Simulation summary

| compound | space group | system | functional | electron band mass [m_e] |
|---|---|---|---|---|
| HgKN₃O₆ | R3 | - | LDA | 0.52 |
| Rb3TaTe4 | I-43m | +3.6% biaxial strain in the (001) plane, other dimensions held | PBEsol | 0.79 |
| baddeleyite-type scandium oxide fluoride | - | (001) in-plane biaxial strain of +2% | PBEsol | 2.51 |
| Li8Se3SO16 | P2 | - | mBJ | 1.22 |